First-principles data

[DFT (r2SCAN)] Zr4CoRh3 (Pm, monoclinic): shear modulus = 47.7 GPa, modulus of elasticity = 130 GPa, negative ratio of transverse to axial strain = 0.36, mass per unit volume = 8.61 g/cc, K = 152 GPa, universal elastic anisotropy index = 0.43
[DFT (r2SCAN)] SrAu6Si (R-3m, rhombohedral): interband ε2 at 3 eV = 9.4, interband ε2 at 5 eV = 4.8
[DFT (r2SCAN)] Zr2CrSi2 (C2/m) (remark: metallic, and in good metals electrons carry most of the heat): bulk/shear modulus ratio = 1.49, longitudinal elastic wave velocity (vl) = 6.81 km/s, transverse wave speed cT = 4.05 km/s, average acoustic velocity = 4.48 km/s, ΘD = 518 K, minimum lattice thermal conductivity κ_min = 1.3 W/mK
[r2SCAN+rVV10] Sn6PSe3S2 (C2/m): interband ε2 at 3 eV = 18, interband ε2 at 5 eV = 5.2